DFT results

crystal  space group  case  method  result
BaAl4  I4/mmm, No. 139  substitutional silicon impurity at the aluminum site (Si_Al) (4-fold site), 3.12% Si  DFT (PBEsol)  density of states within about 0.4 eV of the Fermi level 0.298 states/eV per atom
NbSiC2  P3m1, No. 156  substitutional antimony impurity at the silicon site (Sb_Si) (site 1 of 3), 1 in 9  DFT (PBE)  density of states within about 0.4 eV of the Fermi level 0.368 states/eV per atom
Hf2Nb4B2C3  C2, No. 5  -  DFT (PBE)  density of states within about 0.4 eV of the Fermi level 0.328 states/eV per atom; energy of mixing from Hf2Nb4C5 and Hf2Nb4B5 in the C2 structure -17.99 meV/atom
InSbTe3  R3m, No. 160  -  r2SCAN+D4  density of states within about 0.4 eV of the Fermi level 0.196 states/eV per atom